With DFT (PBEsol), we obtain for SrZnC₂O₆ (R3̄) ((101̄0) in-plane biaxial strain of -0.75%) a lowest optical phonon frequency at Γ (imaginary shown as negative) of 77.19 cm⁻¹, a mean electronic dielectric constant ε∞ of 3.065 and a mean long-wavelength refractive index of 1.751.

Calculations on Ag₂SiSe₂Te (Cmc2₁) with DFT (r2SCAN) yield a lowest optical phonon frequency at Γ (imaginary shown as negative) of 24.57 cm⁻¹.

Calculations on PdAlO₂ (P6₃/mmc) with DFT (PBEsol) yield a lowest optical phonon frequency at Γ (imaginary shown as negative) of 83.88 cm⁻¹, a basal-plane ρe-ph at 300 K of 2.351 uOhm cm, a phonon-limited resistivity along the c axis at 300 K of 51.52 uOhm cm, an EPC constant λ of 0.058 and a mean free path of electrons at 300 K of 67.63 nm.

Calculations on chalcopyrite CdGeP₂ (I4̄2d) with rev-vdW-DF2 yield a lowest optical phonon frequency at Γ (imaginary shown as negative) of 53.68 cm⁻¹.

Calculations on Mg2Hg2ZnSe5 (R3m) with DFT (r2SCAN) yield a lowest optical phonon frequency at Γ (imaginary shown as negative) of 17.95 cm⁻¹.

With PET-OMat-S (machine-learned potential), we obtain for Hf₄AgSnN₂ (P6̄m2) a lowest optical phonon frequency at Γ (imaginary shown as negative) of 43.06 cm⁻¹.

Calculations on Hf₂BTe (R3̄m) with HSE12s yield a lowest optical phonon frequency at Γ (imaginary shown as negative) of 114.4 cm⁻¹.

With DFT-LDA, we obtain for Ga₂AlSbTe₃ (Cm) a lowest optical phonon frequency at Γ (imaginary shown as negative) of 29.54 cm⁻¹.